Calculated properties

compound	system	theory	remark	result
otherwise H-covered Si(001)-2×1	reaction H2O(g) → OH* + H* (dissociative adsorption; OH goes to the Si atom and H to the Ge atom) at the two atoms of one dimer (bare Si and bare Ge), 2.36 nm² cell	HSE06-D3(BJ)//r2SCAN+rVV10	r2SCAN+rVV10 missed its lab check on barriers	activation barrier (from the adsorbed state) 0.44 eV; transition-state energy (relative to the separated reactants) -0.31 eV; reverse barrier 1.98 eV
α-cristobalite SiO₂(101) surface with a single-silanol density of 4.9 nm⁻²	reaction O-SiMe2(NMe2)* + H2O2 → O-SiMe2(OOH)* + HNMe2 (co-reactant's ligand exchange; following O-H* + SiMe2(NMe2)2 → O-SiMe2(NMe2)* + HNMe2; the grafted Si is bonded to one O of the surface), 1.63 nm² cell	ωB97M-V//r2SCAN+rVV10	r2SCAN+rVV10 missed its lab check on barriers; a higher saddle may lie on the way; a lower path may exist	activation barrier (from the adsorbed state) 0.89 eV; transition-state energy (relative to the separated reactants) 0.20 eV; reverse barrier (from the adsorbed products) 1.43 eV; overall barrier (largest rise from any state to a later one, desorption included) 0.90 eV
bare monoclinic HfO2(001)	etch step Br2(g) → Br (on 1 Hf and 1 O) + Br (on 2 Hf) (Br2 breaking its Br-Br bond), 1.06 nm² cell	RPBE//r2SCAN+rVV10	not checked against measurements; a higher saddle may lie on the way; the saddle covers only a later part of the step; the surface is metastable, as it has a lower form	activation barrier (from the adsorbed state) 0.38 eV; transition-state energy (relative to the separated reactants) 0.04 eV
bare InP (001) slab with a mixed-dimer 2×4 reconstruction	reaction GaCl3(g) → GaCl2* + Cl* (dissociative adsorption; GaCl2 goes to the P atom and Cl to the In atom) at the two atoms of one dimer (bare In and bare P), 2.77 nm² cell	ωB97M-V//r2SCAN+rVV10	r2SCAN+rVV10 missed its lab check on barriers; the saddle may be that of another motion	activation barrier (from the adsorbed state) 0.40 eV; transition-state energy (relative to the separated reactants) -1.72 eV; reverse barrier 0.01 eV; overall barrier (largest rise from any state to a later one) 0.40 eV